Q: What does HSE06 on r2SCAN geometries give for an In atom (bonded to 6 O; 3.96 Å from the defect) at interstitial H (charge -1; as H on metal; nearest metals Ga at 1.6 Å, Zn at 1.8 Å, Zn at 2.5 Å, Ga at 2.6 Å and Zn at 2.7 Å) in melt-quenched amorphous InGaZnO4 (quench rate 3 K/ps) (remark: such values missed their lab check, which had only other elements; a learned potential made the glass; usually not the lowest form at this charge)?
A: The ¹¹⁵In nuclear quadrupole coupling constant (C_Q) is -467 MHz.